## Ti3Rh2Ga3 (space group P-62m)
r2SCAN results
average partial charge on titanium by Bader partitioning: 1.41 e
average partial charge on rhodium by Bader partitioning: -1.51 e
average partial charge on gallium by Bader partitioning: -0.40 e

## C8H24N7Ta (space group C2/m)
r²SCAN+rVV10 results
average partial charge on tantalum by Bader partitioning: 2.69 e
average partial charge on carbon by Bader partitioning: 0.34 e
average partial charge on nitrogen by Bader partitioning: -0.82 e
average partial charge on hydrogen by Bader partitioning: 0.01 e

## WMoCr14 (space group P4/mmm)
r2SCAN results
average partial charge on tungsten by Bader partitioning: -0.78 e
average partial charge on molybdenum by Bader partitioning: -0.49 e
average partial charge on chromium by Bader partitioning: 0.09 e

## LaCu2In (space group Pmma)
r2SCAN results
average partial charge on lanthanum by Bader partitioning: 1.35 e
average partial charge on copper by Bader partitioning: -0.39 e
average partial charge on indium by Bader partitioning: -0.58 e

## VCrAlC (space group P-6m2)
r2SCAN results
average partial charge on vanadium by Bader partitioning: 1.02 e
average partial charge on chromium by Bader partitioning: 0.64 e
average partial charge on aluminum by Bader partitioning: -0.01 e
average partial charge on carbon by Bader partitioning: -1.65 e

## LaAu3Sn2 (space group Immm)
r2SCAN results
average partial charge on lanthanum by Bader partitioning: 1.63 e
average partial charge on gold by Bader partitioning: -0.79 e
average partial charge on tin by Bader partitioning: 0.37 e

## C10H4Cl4O2 (space group I41/a)
r²SCAN+rVV10 results
average partial charge on carbon by Bader partitioning: 0.13 e
average partial charge on hydrogen by Bader partitioning: 0.43 e
average partial charge on oxygen by Bader partitioning: -1.16 e
average partial charge on chlorine by Bader partitioning: -0.18 e

## NbCo4Zn (space group F-43m)
r2SCAN results
average partial charge on niobium by Bader partitioning: 1.16 e
average partial charge on cobalt by Bader partitioning: -0.33 e
average partial charge on zinc by Bader partitioning: 0.16 e

## ScFe4In (space group F-43m)
r2SCAN results
average partial charge on scandium by Bader partitioning: 1.49 e
average partial charge on iron by Bader partitioning: -0.35 e
average partial charge on indium by Bader partitioning: -0.11 e

## Co3Si (space group P63/mmc)
r2SCAN results
average partial charge on cobalt by Bader partitioning: -0.06 e
average partial charge on silicon by Bader partitioning: 0.19 e

## Al2MoO4(TeO3)2 (space group Pnma)
r2SCAN results
average partial charge on aluminum by Bader partitioning: 2.60 e
average partial charge on molybdenum by Bader partitioning: 2.79 e
average partial charge on tellurium by Bader partitioning: 2.47 e
average partial charge on oxygen by Bader partitioning: -1.29 e

## Rb2KFeF6 (space group Fm-3m)
r²SCAN+U results
average partial charge on rubidium by Bader partitioning: 0.92 e
average partial charge on potassium by Bader partitioning: 0.88 e
average partial charge on iron by Bader partitioning: 2.13 e
average partial charge on fluorine by Bader partitioning: -0.81 e

## V4W4Mo3 (space group I4/mmm)
r2SCAN results
average partial charge on vanadium by Bader partitioning: 0.63 e
average partial charge on tungsten by Bader partitioning: -0.50 e
average partial charge on molybdenum by Bader partitioning: -0.17 e

## Ca3V5O12 (space group C2/c)
r²SCAN+U results
average partial charge on calcium by Bader partitioning: 1.61 e
average partial charge on vanadium by Bader partitioning: 2.05 e
average partial charge on oxygen by Bader partitioning: -1.26 e

## Cs3PbCd2Cl9 (space group P-3m1)
r²SCAN+rVV10 results
average partial charge on cesium by Bader partitioning: 0.89 e
average partial charge on lead by Bader partitioning: 1.33 e
average partial charge on cadmium by Bader partitioning: 1.23 e
average partial charge on chlorine by Bader partitioning: -0.72 e

## Ho3ReB7 (space group Cmcm)
r2SCAN results
average partial charge on holmium by Bader partitioning: 1.57 e
average partial charge on rhenium by Bader partitioning: 0.31 e
average partial charge on boron by Bader partitioning: -0.72 e

## AgZnPS4 (space group Pna21)
r2SCAN results
average partial charge on silver by Bader partitioning: 0.47 e
average partial charge on zinc by Bader partitioning: 0.97 e
average partial charge on phosphorus by Bader partitioning: 1.48 e
average partial charge on sulfur by Bader partitioning: -0.73 e

## Sr5YTe6 (space group C2/m)
r²SCAN+rVV10 results
average partial charge on strontium by Bader partitioning: 1.45 e
average partial charge on yttrium by Bader partitioning: 1.81 e
average partial charge on tellurium by Bader partitioning: -1.51 e

## CuHgPtO4 (space group Imma)
r²SCAN+U results
average partial charge on copper by Bader partitioning: 1.20 e
average partial charge on mercury by Bader partitioning: 1.02 e
average partial charge on platinum by Bader partitioning: 1.62 e
average partial charge on oxygen by Bader partitioning: -0.96 e

## VFeCoSn (space group F-43m)
r2SCAN results
average partial charge on vanadium by Bader partitioning: 0.96 e
average partial charge on iron by Bader partitioning: -0.39 e
average partial charge on cobalt by Bader partitioning: -0.52 e
average partial charge on tin by Bader partitioning: -0.04 e

## Ca2AlCrO5 (space group Ima2)
r²SCAN+U results
average partial charge on calcium by Bader partitioning: 1.58 e
average partial charge on aluminum by Bader partitioning: 2.55 e
average partial charge on chromium by Bader partitioning: 1.85 e
average partial charge on oxygen by Bader partitioning: -1.51 e

## Mg4Au2Ga3 (space group P-1)
r2SCAN results
average partial charge on magnesium by Bader partitioning: 1.55 e
average partial charge on gold by Bader partitioning: -2.03 e
average partial charge on gallium by Bader partitioning: -0.72 e

## CaScMgIn (space group F-43m)
r2SCAN results
average partial charge on calcium by Bader partitioning: 1.25 e
average partial charge on scandium by Bader partitioning: 1.15 e
average partial charge on magnesium by Bader partitioning: 0.00 e
average partial charge on indium by Bader partitioning: -2.40 e

## Sr2Au2Sb (space group Immm)
r²SCAN+rVV10 results
average partial charge on strontium by Bader partitioning: 1.39 e
average partial charge on gold by Bader partitioning: -1.01 e
average partial charge on antimony by Bader partitioning: -0.76 e

## HfTi2NiIr2Al3 (space group Amm2)
r2SCAN results
average partial charge on hafnium by Bader partitioning: 1.60 e
average partial charge on titanium by Bader partitioning: 1.47 e
average partial charge on nickel by Bader partitioning: -3.09 e
average partial charge on iridium by Bader partitioning: -2.97 e
average partial charge on aluminum by Bader partitioning: 1.50 e

## ZrTiSe (space group P4/nmm)
r2SCAN results
average partial charge on zirconium by Bader partitioning: 0.89 e
average partial charge on titanium by Bader partitioning: 0.40 e
average partial charge on selenium by Bader partitioning: -1.29 e

## CaYAuS3 (space group Cmcm)
r2SCAN results
average partial charge on calcium by Bader partitioning: 1.56 e
average partial charge on yttrium by Bader partitioning: 2.01 e
average partial charge on gold by Bader partitioning: -0.15 e
average partial charge on sulfur by Bader partitioning: -1.14 e

## Y2Au2Bi (space group P4/mbm)
r²SCAN+rVV10 results
average partial charge on yttrium by Bader partitioning: 1.77 e
average partial charge on gold by Bader partitioning: -1.49 e
average partial charge on bismuth by Bader partitioning: -0.56 e

## Na4Pt3O8 (space group R-3m)
r2SCAN results
average partial charge on sodium by Bader partitioning: 0.87 e
average partial charge on platinum by Bader partitioning: 1.55 e
average partial charge on oxygen by Bader partitioning: -1.02 e

## LaCoGe3 (space group Cmmm)
r2SCAN results
average partial charge on lanthanum by Bader partitioning: 1.48 e
average partial charge on cobalt by Bader partitioning: -0.39 e
average partial charge on germanium by Bader partitioning: -0.36 e

## YScPtGa (space group Amm2)
r2SCAN results
average partial charge on yttrium by Bader partitioning: 1.62 e
average partial charge on scandium by Bader partitioning: 1.60 e
average partial charge on platinum by Bader partitioning: -2.05 e
average partial charge on gallium by Bader partitioning: -1.16 e

## LuY7O12 (space group I212121)
r2SCAN results
average partial charge on lutetium by Bader partitioning: 2.18 e
average partial charge on yttrium by Bader partitioning: 2.21 e
average partial charge on oxygen by Bader partitioning: -1.47 e